Calculated properties

With HISS, we obtain for MgCaSrP₂ (space group Cmc2₁, orthorhombic) a cell volume per atom of 25 Å^3/atom.
Calculations on VMg₂I₆ (space group P-31m, trigonal) with r²SCAN+D3(BJ) yield a formation energy per atom of -1.3 eV atom⁻¹.
With LDA, we obtain for MnAsS4 (space group C2/m) a lowest optical-branch frequency at the BZ center (negative for an imaginary mode) of 129.9 1/cm.
With rSCAN, we obtain for InPdHf₂ (space group P4/mmm, tetragonal) (fixed Hf₂CuIn cell) a density of states within about 0.2 eV of the Fermi energy of 0.758 states/eV per atom and an average Fermi velocity of 3.963 10⁵ m/s.
Calculations on CoRuSc₄ (space group I422, tetragonal) with SOGGA yield a formation energy per atom of -0.3 eV atom⁻¹.
With r2SCAN, we obtain for InPS3Se (space group P1) (+1.5% uniaxial strain along [001]) (remark: without LO-TO splitting) a top zone-centre optical mode of 541 1/cm.
Calculations on RbLaIn2Br6 (space group R3) with HSEsol yield a calculated E_g^dir of 4.089 eV.
With r2SCAN, we obtain for LaPd2Ga3 (space group P6/mmm) a density of states within about 0.2 eV of the Fermi energy of 0.379 states/eV per atom, a direction-averaged ω_p of 5.748 eV, an in-plane Drude plasma frequency of 6.074 eV, a Drude plasma energy ħω_p along the c axis of 5.034 eV, a ⟨ρλ⟩ (orientational average) of 12.21 10⁻¹⁶ Ω m² and a product of resistivity and electron mean free path in the ab plane of 10.78 10⁻¹⁶ Ω m².